According to DFT-r2SCAN, Si substituting for Al in Sc6Al2CO (space group Fm-3m) (1 in 8) has an a of 8.848 Å, an average nearest-neighbor distance at the 12-coordinate dopant site of 3.105 Å and a per-atom volume change ΔV/V0 of -0.703 %.
According to DFT-r2SCAN, a neutral nitrogen vacancy defect (Vac_N) (site 2 of 8) in monoclinic Sc3GaAl4N8 (scandium gallium aluminum nitride) (space group Cm, monoclinic) (simulation box of 32 atoms) (remark: doubtful) has a calculated largest spacing between adjacent energy levels near the Fermi level of 0.858 eV.
According to MS1, zirconium at the indium position (Zr_In) in CsCl-type RhIn (space group Pm-3m, cubic) (with 6.25% zirconium) has a density of states within about 0.4 eV of the Fermi energy of 0.513 states/eV per atom.
According to DFT-PBEsol, ruthenium at the iridium position (Ru_Ir) (site 1 of 3) in tetragonal La-Ir-In-Ga compound La2Ir4InGa3 (space group P-4m2, tetragonal) (with 25% ruthenium) has a density of states within about 0.4 eV of the Fermi energy of 0.541 states/eV per atom.
According to DFT (LDA), copper at the beryllium position (Cu_Be) in tetragonal Be2Zn2STe3 (space group P-4m2, tetragonal) (1 of 8 replaced) (remark: doubtful: it includes the strain energy of another functional's geometry) has a substitution energy E_sub of 0.93 eV.
According to TASK, erbium at the calcium position (Er_Ca) in cubic calcium fluoride (space group Fm-3m, cubic) (1 of 8 replaced) has a calculated largest spacing between adjacent energy levels near the Fermi level of 1.514 eV and a calculated highest occupied to lowest unoccupied eigenvalue gap of 0.000 eV. In the lab, undoped CaF2 (Fm-3m) shows a band gap of 12.2 eV.
At the DFT-HSE06 level, the (010) surface of Cr2Ag2SbS6 (space group C2/m) (10.7 Å film) shows an ionization potential (IP) of 5.26 eV.
At the DFT-HSE06 level, a (11-20)-oriented surface of rhombohedral Ba2AuP (barium gold phosphide) (space group R3m, rhombohedral) (thickness t = 11.4 Å) shows an ionization potential (IP) of 3.04 eV.
According to DFT-HSE06, hexagonal Nb-Pd-Al compound Nb2PdAl3 (space group P6_3/mmc, hexagonal) has a density of states within about 0.4 eV of the Fermi energy of 0.284 states/eV per atom.
According to PET-OMAD-S (machine-learned potential), the (110) surface of MoPt5Cu4 (space group P4/mmm) (3.9 Å film) has a γ_surf of 2.23 J m-2.
At the DFT-r2SCAN level, PdCuSn4 (space group Fmmm) shows an a of 9.355 Å, a lattice parameter b of 9.355 Å and a c lattice constant of 11.67 Å.
At the DFT-HSE06 level, monoclinic Sn3Ge2Si7 (space group Pm, monoclinic) shows a calculated largest spacing between adjacent energy levels near the Fermi level of 0.748 eV and a calculated highest occupied to lowest unoccupied eigenvalue gap of 0.748 eV.